Computed values

Crystal; Case; Method; Remark; IR intensity per cell with the field normal to the surface [km/mol]
α-cristobalite SiO₂(101) with a single-silanol density of 4.9 nm⁻²; band of the antisymmetric C-H stretch of CH3 bonded to Al (4 modes per cell) at the reacting site after the step O-SiMe3* + AlMe3 → O-AlMe2* + SiMe4 (earlier: SiMe3(NMe2) binds at O-H and loses NMe2 as HNMe2), simulation cell of 1.6 nm²; r2SCAN+rVV10; "not checked against measurements; the product may have lower forms"; 28
bare Si(001)-2×1; band of the scissor of SiH2 bonded to Cl and Si (one mode per cell) at the reacting site after the step SiH3Cl(g) → SiH2Cl* + H* (at the two atoms of one dimer (bare Si and bare Si)), simulation cell of 2.4 nm²; r2SCAN+rVV10; "not checked against measurements; the product may have lower forms"; 21
(0001) face of beta-Si₃N₄ carrying 6.0 NH₂ sites and 6.0 NH sites per nm²; "band of the rock of NH2 bonded to two Si (one mode per cell) at the reacting site before the step N-MoCl4* + NH3 → N-MoCl3(NH2)* + HCl (earlier: MoCl5 binds at N-H and loses Cl as HCl; one surface proton had also moved), simulation cell of 1.5 nm²"; r2SCAN+rVV10; "not checked against measurements; less sure, as it couples to atoms that were held"; 6.5